First-principles data

Compound	Space group	Functional	Theoretical band gap [eV]	experimental value
hexagonal Zr2TaSbN4	P-6m2	r2SCAN meta-GGA	0.00	-
cubic ordered Al0.25In0.75N	P-43m	PBE0@PBE	2.13	-
2H-SnS2	P-3m1	B3LYP	2.44	band gap 2.22 eV (single crystal, n-type, grown by chlorine vapor transport)
tetragonal AlCu	P4/nmm	DFT (PBE)	0.00	AlCu (C2/m): band gap 0 eV (metallic, no gap)